Simulation summary

compound & symmetry & lab value & functional & remark & formation energy per atom [eV/atom] \\
\hline
thenardite (Na2SO4) & Fddd & formation enthalpy = -333.5 kcal/mol (298 K) & WC & doubtful: it includes the strain energy of another functional's geometry & -1.83 \\
hexagonal Ba1 Ga5 & #191 & - & SevenNet-0 (machine-learned potential) & - & -0.33 \\
tetragonal Fe2 Ni1 O3 & #139 & - & GGA-PBE & - & -0.71 \\
orthorhombic tantalum digermanide & #70 & - & GGA-PBE & doubtful: it includes the strain energy of another functional's geometry & -0.11 \\
tetragonal Al1 Ni1 Ru1 Ta1 & #99 & - & SevenNet-0 (machine-learned potential) & doubtful: it relaxed to a cell whose proportions differ from the given one's by over 8% & -0.57 \\
trigonal Mn1 Pd1 Te2 & #164 & - & PW91 & doubtful: it includes the strain energy of another functional's geometry & -0.18 \\
cubic GeTe & Fm-3m & GeTe (R3m): formation enthalpy = -33.5 kJ/mol & GGA-PBEsol & - & -0.10 \\
InAl2Sb3 & P3m1 & - & PET-MAD-S 1.6 (machine-learned potential) & - & -0.24 \\
CuPt-ordered GaP0.5As0.5 & - & - & PBE+D3(BJ) & doubtful: it includes the strain energy of another functional's geometry & -0.34 \\
orthorhombic Cd1 Mg1 S3 Zn1 & #36 & - & PBE+D3(BJ) & - & -0.99 \\
tetragonal Cr1 N2 W1 & #107 & - & GGA-PBE & - & -0.02 \\
Sb2Se3 & Pnma & formation enthalpy = -127 kJ/mol, or -0.263 eV/atom (orthorhombic) & r2SCAN+D3(BJ) & doubtful: it includes the strain energy of another functional's geometry & -0.28 \\
orthorhombic Pt1 W1 & #51 & - & SevenNet-l3i5 (machine-learned potential) & - & -0.27 \\
cubic B1 Ga3 P4 & #215 & - & r2SCAN meta-GGA & - & -0.36 \\
rhombohedral ordered Ga0.5Al0.5Sb & #160 & - & DFT-LDA & doubtful: it includes the strain energy of another functional's geometry & -0.17 \\
orthorhombic Hf1 O5 W1 & #51 & - & rVV10 & doubtful: it includes the strain energy of another functional's geometry & -2.83 \\
AlIn7Ga4As12 & P1 & - & GGA-PBE & - & -0.27 \\
cubic C1 Co4 & #221 & - & DFT-LDA & doubtful & 0.19 \\
In7Mo & Im-3m & - & GGA-PBE & not the ground state & 0.33 \\
Cu2Ag3Al & P2/m & - & PET-MAD-S 1.6 (machine-learned potential) & - & 0.06 \\
wurtzite Si0.5Ge0.5 & #186 & - & PET-MAD-S 1.6 (machine-learned potential) & - & 0.03 \\
chalcopyrite silver thiogallate & #122 & formation enthalpy = -302.8 kJ/mol (298 K, EMF) & GGA-PBEsol & - & -0.52 \\
icosahedral boron arsenide (B6As) & - & - & PET-OMat-S (machine-learned potential) & - & -0.14 \\
trigonal ordered Mg0.5Cd0.25Zn0.25O & #156 & - & PBE+D3(BJ) & doubtful: it includes the strain energy of another functional's geometry & -1.94 \\